Computed values

- Si (elemental silicon), Bi–vacancy pair (Bi_Si–V_Si), charge 0, spin 1/2, about Cs symmetry, nucleus: Si with 3 Si at 2.34 to 2.35 Å, 3.85 Å from the atom with the most spin: HSE06 hybrid DFT (remark: the ground state is unsure; may be spin-contaminated; rough, as it's sensitive to the k-mesh; the isotropic part lacks core polarization) smallest-magnitude principal value of the ²⁹Si hyperfine tensor 194 MHz, middle principal silicon-29 HFC value by magnitude 195 MHz, ²⁹Si A-tensor eigenvalue of greatest magnitude 333 MHz
- 3C-carborundum, Ni dopant on a Si site (Ni_Si), 3C polytype, charge -1, spin 3/2, about Td symmetry, nucleus: Si with 4 C at 1.88 to 1.89 Å, 6.16 Å from the atom with the most spin, mean of 12 alike: HSE06 hybrid DFT (remark: the isotropic part lacks core polarization) smallest-magnitude principal value of the ²⁹Si hyperfine tensor -0.20 MHz, middle principal silicon-29 HFC value by magnitude -0.24 MHz, ²⁹Si A-tensor eigenvalue of greatest magnitude -0.69 MHz